First-principles data

1. hydrogenated amorphous silicon carbonitride (SiCN:H) with 39% H (modelled as Si36N22C28H54), reaction Si-H + HCl → Si-Cl + H2 of one molecule with one Si-H bond, at one 1.49 Å bond picked as typical, with the attacked Si bonded to 2 H and 2 C, and the leaving H to 1 Si: PBE0-D3(BJ) on r2SCAN+rVV10 geometries (remark: not checked against measurements; the glass is a bond-switching model) energy of the molecule beside the bond before it reacts (relative to the free gas and the empty glass) -0.62 eV
2. a-SiO2 after densification, reaction Si-O + H2O → Si-OH + H-O of one molecule with one Si-O bond, one typical bond, r = 1.62 Å, θ(Si–O–Si) = 137°, nearest neighbors of attacked Si: 4 O, of leaving O: 2 Si: r2SCAN on r2SCAN+rVV10 geometries (remark: not checked against measurements; the glass is a bond-switching model; other bonds change too) energy of the molecule beside the bond before it reacts (relative to the free gas and the empty glass) -0.22 eV
3. organosilicate glass (SiCOH) with CH2 as a quarter of its bridges (modelled as Si32C16O48H32), reaction Si-O + NH3 → Si-NH2 + H-O of one molecule with one Si-O bond, at one 1.62 Å bond picked for a low transition state, with the attacked Si bonded to 4 O, and the leaving O to 2 Si at an angle of 162° to the bond: PBE0-D3(BJ) on r2SCAN+rVV10 geometries (remark: not checked against measurements; the glass is a bond-switching model) energy of the molecule beside the bond before it reacts (relative to the free gas and the empty glass) -0.26 eV
4. organosilicate glass (SiCOH) with two methyl groups to three Si (modelled as Si27C18O45H54), reaction Si-O + H2 → Si-H + H-O of one molecule with one Si-O bond, at one 1.63 Å bond picked for a low product, with the attacked Si bonded to 3 O and 1 C, and the leaving O to 2 Si at an angle of 140° to the bond: r2SCAN+rVV10 (remark: not checked against measurements; the glass is a bond-switching model) energy of the molecule beside the bond before it reacts (relative to the free gas and the empty glass) -0.09 eV